Calculated properties

Formula & Space group & Theory & Result \\
\hline
NaNb2O4(AsO4) & P21/c & r2SCAN & net spin moment 0.00 μB per atom \\
F₈Sn₂Zr (0 0 1) & C2/m, monoclinic & r2SCAN+rVV10 & E_surf 0.11 J m-2 \\
Pd₃Te₈ (101̄0) & R3̄, rhombohedral & RPBE & H adsorption energy (RPBE) 0.28 eV; O adsorption energy (RPBE) 1.86 eV; ΔE_H* − ΔE_O* (RPBE) -1.58 eV \\
BaCaSn & Pnma, orthorhombic & r2SCAN & mass per unit volume 4.30 g/cm³; signed distance to the hull of all other phases (positive above) -58 meV atom⁻¹; atomization energy per atom 3.29 eV atom⁻¹ \\